Q: What does r2SCAN meta-GGA give for Sr5Ge2 in C2/c?
A: The elastic constant (C46) is 0.4 GPa.

Q: What does r2SCAN meta-GGA give for TiCuGa in P-6m2?
A: The volume is 14.4 Å³/atom.

Q: What does r2SCAN+rVV10 give for Ba6Pt2HI3 in C2/m?
A: The electrons per atom (filled shells, I 5p) is 5.7 and the band centre from the Fermi level (filled shells, I 5p) is -4.85 eV.

Task: estimate the r2SCAN meta-GGA result for NiPt3Ge in Pnma.
Answer: states at the Fermi level 0.57 per eV per atom

Q: What does r2SCAN meta-GGA give for Sr2PtP2 in C2/m?
A: The nearest neighbours (P–P) is 2.26 Å, the nearest neighbours (Pt–P) is 2.34 Å and the nearest neighbours (Sr–P) is 3.09 Å.

Q: What does HSE06 hybrid DFT give for LaCeO2Te in I4mm?
A: The calculated least direct gap is 2.94 eV.

Q: What does r2SCAN meta-GGA give for Cr3Rh in Pm-3n?
A: The permittivity at 633 nm (ε1) is 4.9 and the permittivity at 633 nm (ε2) is 28.

Q: What does r2SCAN meta-GGA give for Sr2Ni4InAs3 in P-4m2?
A: The colour CIELAB (L*) is 73, the colour CIELAB (a*) is 2, the colour CIELAB (b*) is 19 and the colour CIELAB (C*) is 19.